First-principles data

MACE-MPA-0 (machine-learned potential) predicts that MgZn2Cd3SeSTe4 in Cm, No. 8 has a bulk modulus of 41 GPa.
PBEsol gives Zn substituting for Al (Zn<sub>Al</sub>) in trigonal ZrRuAl in P31m (1 out of 9) a substitution energy of 0.76 eV.
HISS predicts that a tetragonal Sr<sub>2</sub>Pd<sub>4</sub>P<sub>3</sub>(100) slab in I-4m2 (d<sub>slab</sub> = 6.3 Å) (remark: doubtful: it includes the strain energy of another functional's geometry) has a surface energy of 1.13 J/m2.
PBEsol gives a neutral O interstitial in NaGaGeO4 in I-4 (35-atom cell) a theoretical widest gap near the Fermi level of 2.534 eV and a theoretical gap between filled and empty levels of 2.534 eV.
Measurements on Mg0.5Zn0.5O (alloy) find a band gap of 4.5 eV (film). HSE06 gives the (100) surface of MgZnO2 in P-4m2 (11.3 Å film) a theoretical band gap of 3.50 eV.
PBEsol+U gives a tetragonal Fe<sub>2</sub>HfF<sub>8</sub>(110) slab in I-42m (d<sub>slab</sub> = 10.4 Å) an ionization potential of 6.26 eV.
PET-MAD-S 1.6+D3(BJ) (machine-learned potential) gives tetragonal Li<sub>2</sub>YLuF<sub>8</sub> in I-4 a transverse speed of sound in a polycrystal of 2.608 km/s and an elastic Debye temperature of 385.1 K.
HSE06 predicts that neutral Ru on the Pt site (Ru<sub>Pt</sub>) in monoclinic Ru<sub>2</sub>PtAg in Cm (36-atom host supercell) has a density of states within about 0.4 eV of the Fermi level of 0.661 states/eV per atom.
EAM (force field) predicts that trigonal Co<sub>7</sub>Pd<sub>2</sub>Ni<sub>5</sub> in P3m1 has a bulk modulus of 167 GPa.
HSE06 gives P substituting for O (P<sub>O</sub>) (3-fold site) in cubic Hf<sub>3</sub>TiO<sub>8</sub> in P-43m (1 out of 16) a theoretical widest gap near the Fermi level of 1.727 eV, a theoretical gap between filled and empty levels of 1.727 eV, a net spin moment of the cell of 1 μB and a largest spin moment on one atom of 0.295 μB.
HSE06 predicts that an orthorhombic Pd<sub>5</sub>Ag<sub>3</sub>(110) slab in Fmmm (d<sub>slab</sub> = 4.5 Å) has a theoretical band gap of 0.00 eV.
PBEsol+DMFT predicts that trigonal RbScFeCl<sub>6</sub> in P312 has a largest lasting moment of a d shell in the paramagnet of 3.873 μB and a largest instantaneous moment of a d shell of 3.890 μB.